Compound	Space group	Functional	Result
Ba$_4$GaBi	C2/c	r²SCAN	average net Bader charge per Ba atom 0.96 e; average net Bader charge per Ga atom -1.87 e; average net Bader charge per Bi atom -1.96 e
NaMnPdO$_4$	Imma	r2SCAN+U	average net Bader charge per Na atom 0.88 e; average net Bader charge per Mn atom 1.82 e; average net Bader charge per Pd atom 1.47 e; average net Bader charge per O atom -1.04 e
Sc$_2$Cr$_3$Si$_4$	P4$_1$2$_1$2	r²SCAN	average net Bader charge per Sc atom 1.49 e; average net Bader charge per Cr atom 0.46 e; average net Bader charge per Si atom -1.09 e
ZrTi$_2$Ni$_2$	P4/mbm	r²SCAN	average net Bader charge per Zr atom 0.73 e; average net Bader charge per Ti atom 1.20 e; average net Bader charge per Ni atom -1.56 e
Au$_5$Ga$_2$Ge$_2$	C2/m	r²SCAN	average net Bader charge per Au atom -0.51 e; average net Bader charge per Ga atom 0.72 e; average net Bader charge per Ge atom 0.56 e
Ti$_3$Ni$_{12}$Zn	P4/mmm	r²SCAN	average net Bader charge per Ti atom 1.45 e; average net Bader charge per Ni atom -0.39 e; average net Bader charge per Zn atom 0.31 e
TiRuPtZn	F$\bar{4}$3m	r²SCAN	average net Bader charge per Ti atom 1.56 e; average net Bader charge per Ru atom -0.63 e; average net Bader charge per Pt atom -1.34 e; average net Bader charge per Zn atom 0.40 e
V$_4$ZnGaC$_2$	P$\bar{6}$m2	r²SCAN	average net Bader charge per V atom 1.21 e; average net Bader charge per Zn atom -0.56 e; average net Bader charge per Ga atom -0.65 e; average net Bader charge per C atom -1.81 e
FeIr$_3$Al$_4$	P4/mmm	r²SCAN	average net Bader charge per Fe atom -1.84 e; average net Bader charge per Ir atom -2.31 e; average net Bader charge per Al atom 2.19 e
Sc$_3$MgAg$_4$	P4/mmm	r²SCAN	average net Bader charge per Sc atom 1.55 e; average net Bader charge per Mg atom 1.52 e; average net Bader charge per Ag atom -1.54 e
Ba2CuAuN	P4/mmm	r2SCAN+rVV10	average net Bader charge per Ba atom 1.25 e; average net Bader charge per Cu atom 0.19 e; average net Bader charge per Au atom -1.13 e; average net Bader charge per N atom -1.55 e
Tl2BaPbCl6	P21/c	r2SCAN+rVV10	average net Bader charge per Tl atom 0.75 e; average net Bader charge per Ba atom 1.61 e; average net Bader charge per Pb atom 1.34 e; average net Bader charge per Cl atom -0.74 e
CdPtBr$_5$	C2/c	r2SCAN+rVV10	average net Bader charge per Cd atom 1.06 e; average net Bader charge per Pt atom 0.54 e; average net Bader charge per Br atom -0.32 e
CoNi$_3$Rh$_2$	C2/m	r²SCAN	average net Bader charge per Co atom 0.31 e; average net Bader charge per Ni atom 0.09 e; average net Bader charge per Rh atom -0.29 e
BaCa$_2$Ag$_2$In$_2$	R$\bar{3}$m	r²SCAN	average net Bader charge per Ba atom 1.29 e; average net Bader charge per Ca atom 1.30 e; average net Bader charge per Ag atom -0.89 e; average net Bader charge per In atom -1.05 e
Rh5Sn	C2/m	r²SCAN	average net Bader charge per Rh atom -0.17 e; average net Bader charge per Sn atom 0.87 e
Cu3Ni4NbO12	Im-3	r2SCAN+U	average net Bader charge per Cu atom 1.21 e; average net Bader charge per Ni atom 1.48 e; average net Bader charge per Nb atom 2.71 e; average net Bader charge per O atom -1.02 e
Gd$_4$Hf$_3$O$_{12}$	P$\bar{1}$	r²SCAN	average net Bader charge per Gd atom 2.15 e; average net Bader charge per Hf atom 2.70 e; average net Bader charge per O atom -1.39 e
HfCo$_6$Al$_5$	Cmmm	r²SCAN	average net Bader charge per Hf atom 1.41 e; average net Bader charge per Co atom -1.77 e; average net Bader charge per Al atom 1.84 e
Ca$_3$Ni$_2$PdPt$_6$	R$\bar{3}$m	r²SCAN	average net Bader charge per Ca atom 1.44 e; average net Bader charge per Ni atom 0.21 e; average net Bader charge per Pd atom -0.43 e; average net Bader charge per Pt atom -0.72 e
HfNi$_4$Al	F$\bar{4}$3m	r²SCAN	average net Bader charge per Hf atom 1.58 e; average net Bader charge per Ni atom -0.67 e; average net Bader charge per Al atom 1.10 e
BaScAsH$_2$	Cmcm	r²SCAN	average net Bader charge per Ba atom 1.39 e; average net Bader charge per Sc atom 1.74 e; average net Bader charge per As atom -1.71 e; average net Bader charge per H atom -0.71 e
RbSrMnCl$_5$	C2/c	r2SCAN+U+rVV10	average net Bader charge per Rb atom 0.88 e; average net Bader charge per Sr atom 1.63 e; average net Bader charge per Mn atom 1.42 e; average net Bader charge per Cl atom -0.79 e
sapphire (Al$_2$O$_3$)	-	r²SCAN	average net Bader charge per Al atom 2.59 e; average net Bader charge per O atom -1.73 e